Bi1 Fe1 O5 Pa1 (C2/c) by r²SCAN+U -> 6d orbital population per Pa atom (occupied states) 1.6, protactinium 6d band centre (filled states only, valence band top at zero) -4.55 eV, 5f orbital population per Pa atom (occupied states) 1.5, protactinium 5f band centre (filled states only, valence band top at zero) -2.98 eV, 2p orbital population per O atom (occupied states) 4.8, oxygen 2p band centre (filled states only, valence band top at zero) -3.52 eV
DyCo4B4 (P42/nmc) by DFT (r2SCAN) -> 5d orbital population per Dy atom (occupied states) 2.2, centroid of the occupied Dy 5d PDOS (E_F = 0) -3.82 eV, 3d orbital population per Co atom (occupied states) 7.8, centroid of the occupied Co 3d PDOS (E_F = 0) -2.43 eV, 2p orbital population per B atom (occupied states) 2.6, centroid of the occupied B 2p PDOS (E_F = 0) -4.54 eV
Ba3Ti2NbO9 (P-3m1) by r²SCAN+U -> 2p orbital population per O atom (occupied states) 5.0, centroid of the occupied O 2p PDOS (E_F = 0) -4.86 eV
SrGeO4H2 (I-42d) by DFT (r2SCAN) -> 4s orbital population per Ge atom (occupied states) 0.6, germanium 4s band centre (filled states only, valence band top at zero) -6.43 eV, 4p orbital population per Ge atom (occupied states) 1.0, germanium 4p band centre (filled states only, valence band top at zero) -3.27 eV, 2p orbital population per O atom (occupied states) 5.1, oxygen 2p band centre (filled states only, valence band top at zero) -1.75 eV
Ag1 Ba1 Ge1 In2 (I4mm) by DFT (r2SCAN) -> 5p orbital population per Ba atom (occupied states) 6.0, centroid of the occupied Ba 5p PDOS (E_F = 0) -13.96 eV, 4d orbital population per Ag atom (occupied states) 9.8, centroid of the occupied Ag 4d PDOS (E_F = 0) -5.24 eV, 5s orbital population per In atom (occupied states) 1.3, centroid of the occupied In 5s PDOS (E_F = 0) -5.25 eV
Ba2 Ga1 Ge4 Mg3 (P-4m2) by DFT (r2SCAN) -> 4s orbital population per Ge atom (occupied states) 1.7, centroid of the occupied Ge 4s PDOS (E_F = 0) -8.25 eV, 4p orbital population per Ge atom (occupied states) 3.8, centroid of the occupied Ge 4p PDOS (E_F = 0) -2.20 eV
Ag1 Cd1 K1 Se2 (Cmme) by r²SCAN+rVV10 -> 3p orbital population per K atom (occupied states) 6.0, potassium 3p band centre (filled states only, valence band top at zero) -13.92 eV, 4d orbital population per Ag atom (occupied states) 9.8, silver 4d band centre (filled states only, valence band top at zero) -3.64 eV, 4d orbital population per Cd atom (occupied states) 10, cadmium 4d band centre (filled states only, valence band top at zero) -8.26 eV
CsYCr2O8 (P-3m1) by DFT (r2SCAN) -> 2p orbital population per O atom (occupied states) 4.7, oxygen 2p band centre (filled states only, valence band top at zero) -1.87 eV
Br6 Ga1 Tl1 U1 (P-31c) by r²SCAN+U -> 6d orbital population per U atom (occupied states) 2.2, 5f orbital population per U atom (occupied states) 2.8, uranium 5f band centre (filled states only, valence band top at zero) -1.27 eV, 4p orbital population per Br atom (occupied states) 5.3, bromine 4p band centre (filled states only, valence band top at zero) -2.46 eV
Cu1 Ni1 Sc1 Si2 (I-4m2) by DFT (r2SCAN) -> 3p orbital population per Si atom (occupied states) 3.3, centroid of the occupied Si 3p PDOS (E_F = 0) -3.86 eV
Ca2YMn3O9 (Pnma) by r²SCAN+U -> 4d orbital population per Y atom (occupied states) 1.1, centroid of the occupied Y 4d PDOS (E_F = 0) -4.11 eV, 3d orbital population per Mn atom (occupied states) 4.8, centroid of the occupied Mn 3d PDOS (E_F = 0) -4.78 eV, 2p orbital population per O atom (occupied states) 5.1, centroid of the occupied O 2p PDOS (E_F = 0) -3.65 eV
PrDyCrN4 (P21/m) by DFT (r2SCAN) -> 2p orbital population per N atom (occupied states) 3.9, nitrogen 2p band centre (filled states only, valence band top at zero) -2.34 eV